Calculated properties

crystal & case & functional & remark & lower bound on the base-10 logarithm of the uptake rate on Cu(111) relative to HfO$_{2}$ at 150 °C & lower bound on the base-10 logarithm of the uptake rate on Cu(111) relative to HfO$_{2}$ at 250 °C & lower bound on the base-10 logarithm of the uptake rate on Cu(111) relative to HfO$_{2}$ at 350 °C & upper bound for the uptake rate on Cu(111) relative to that on HfO$_{2}$, as log10, at 150 °C & upper bound for the uptake rate on Cu(111) relative to that on HfO$_{2}$, as log10, at 250 °C & upper bound for the uptake rate on Cu(111) relative to that on HfO$_{2}$, as log10, at 350 °C \\
\hline
bare Cu(111) versus amorphous HfO2 with 6.7 OH per nm² & initial uptake of (cyclopentadienyl)trimethoxohafnium after the inhibitor bis(dimethylamino)dimethylsilane (100 Pa; a full layer wherever it stays), precursor at 10 Pa & transition-state theory on optB88-vdW//r2SCAN+rVV10 (no better than guessing on published processes) & r2SCAN+rVV10 missed its lab check on sticking probabilities; first steps on ideal surfaces, not a film's selectivity; one patch of a glass that a learned potential made; the limits are for a further step that takes 1 s or no time; this approach missed its lab check on selectivity; uptake on HfO2 is rough & 3.4 & 1.2 & -0.5 & 5.0 & 4.7 & 4.5 \\